[rVV10] PbCdSn2S4 (space group Pm): lowest zone-center optical phonon frequency (negative if imaginary) = 30.61 cm-1
[MEAM (force field)] Mn3Fe2Co2 (space group R3m): lowest zone-center optical phonon frequency (negative if imaginary) = 45.84 cm-1
[PBEsol] ScTlGeBr₆ (space group P312, #149): lowest zone-center optical phonon frequency (negative if imaginary) = 18.97 cm-1
[vdW-DF3-opt1] aluminum arsenate (space group Cmmm, #65): lowest zone-center optical phonon frequency (negative if imaginary) = 155.7 cm-1
[PBEsol] Ti₂V₂C₃N (space group R3̄m, #166): lowest zone-center optical phonon frequency (negative if imaginary) = 170.2 cm-1
[SevenNet-l3i5 (machine-learned potential)] Ca2Zr3O8 (space group C2/m): lowest zone-center optical phonon frequency (negative if imaginary) = 99.48 cm-1
[PET-OMat-S (machine-learned potential)] CrIr₂ (space group Cmcm, #63): lowest zone-center optical phonon frequency (negative if imaginary) = 96.81 cm-1
[PBEsol] Ag₃Cu₂Al₃ (space group P3m1, #156): lowest zone-center optical phonon frequency (negative if imaginary) = 37.78 cm-1
[PBEsol] ZrRh₂ (space group Pnma, #62): lowest zone-center optical phonon frequency (negative if imaginary) = 63.27 cm-1
[PBEsol] Sn2Te5 (space group C2/m): lowest zone-center optical phonon frequency (negative if imaginary) = 25.67 cm-1
[MACE-MPA-0 (machine-learned potential)] Au4Ag3Sn2 (space group C2/m): lowest zone-center optical phonon frequency (negative if imaginary) = 33.83 cm-1
[PBEsol] Sc₅Co₄Ga (space group P4/mmm, #123): lowest zone-center optical phonon frequency (negative if imaginary) = 62.75 cm-1
[PET-OMat-S (machine-learned potential)] CaRu₂CP (space group Cmcm, #63): lowest zone-center optical phonon frequency (negative if imaginary) = 96.52 cm-1
[SevenNet-0 (machine-learned potential)] Cd₂Zn₂Se₃Te (space group R3m, #160): lowest zone-center optical phonon frequency (negative if imaginary) = 29.10 cm-1
[PBEsol] Ge₉C (space group R3m, #160): lowest zone-center optical phonon frequency (negative if imaginary) = 46.53 cm-1
[PBEsol] Fe₅PtPdNi₃ (space group Amm2, #38): lowest zone-center optical phonon frequency (negative if imaginary) = 102.4 cm-1
[PET-OMat-S+D3(BJ) (machine-learned potential)] Hg3S2Se (space group P3m1): lowest zone-center optical phonon frequency (negative if imaginary) = 20.59 cm-1
[MEAM (force field)] Fe₃Pt (space group P6₃/mmc, #194): lowest zone-center optical phonon frequency (negative if imaginary) = 68.89 cm-1
[PET-MAD-S 1.6 (machine-learned potential)] RhAl₃ (space group P6₃/mmc, #194): lowest zone-center optical phonon frequency (negative if imaginary) = 88.98 cm-1
[PBEsol] HfAuCuIn (space group F4̄3m, #216): lowest zone-center optical phonon frequency (negative if imaginary) = 105.4 cm-1
[MACE-MPA-0 (machine-learned potential)] MgIr₂O₆ (space group P4₂/mnm, #136): lowest zone-center optical phonon frequency (negative if imaginary) = 81.29 cm-1
[PBEsol] LaRh2P2 (space group I4/mmm): lowest zone-center optical phonon frequency (negative if imaginary) = 94.35 cm-1
[PET-MAD-S 1.6 (machine-learned potential)] FrNbF₆ (space group R3̄, #148): lowest zone-center optical phonon frequency (negative if imaginary) = 44.88 cm-1
[PBEsol] Co₂Ni₃Cu (space group P3̄m1, #164): lowest zone-center optical phonon frequency (negative if imaginary) = 120.2 cm-1
[PBEsol] ZrCo₂Ni₄ (space group I4/mmm, #139): lowest zone-center optical phonon frequency (negative if imaginary) = 133.9 cm-1
[PBEsol] ScPt₅Zn₄ (space group P4/mmm, #123): lowest zone-center optical phonon frequency (negative if imaginary) = 43.13 cm-1
[PET-OMat-S (machine-learned potential)] La₆SbTe₃S₂ (space group C2/m, #12): lowest zone-center optical phonon frequency (negative if imaginary) = 59.37 cm-1
[PBEsol] InBi₃Te₄ (space group I4/mmm, #139): lowest zone-center optical phonon frequency (negative if imaginary) = 22.68 cm-1
[SevenNet-l3i5 (machine-learned potential)] Sc₃Ag₂Ga₄ (space group C2/m, #12): lowest zone-center optical phonon frequency (negative if imaginary) = 38.18 cm-1
[PBEsol] GaAlBAs3 (space group Cm): lowest zone-center optical phonon frequency (negative if imaginary) = 82.01 cm-1
[PET-OMat-S (machine-learned potential)] MgZr₃Co₂ (space group P4/mmm, #123): lowest zone-center optical phonon frequency (negative if imaginary) = 54.66 cm-1
[MACE-MPA-0 (machine-learned potential)] Co₂Ni₇ (space group P3̄1m, #162): lowest zone-center optical phonon frequency (negative if imaginary) = 121.9 cm-1